| Crystal | Space group | Theory | Density ρ [g/cm^3] | Energy above the convex hull of competing phases [meV/atom] | Cohesive energy [eV atom⁻¹] |
|---|---|---|---|---|---|
| Tl₂MgF₆ | Imma | DFT (r2SCAN) | 5.72 | 32 | 3.83 |
| Cr2BPS6 | R3 | DFT (PBE) | 2.74 | -46 | 4.22 |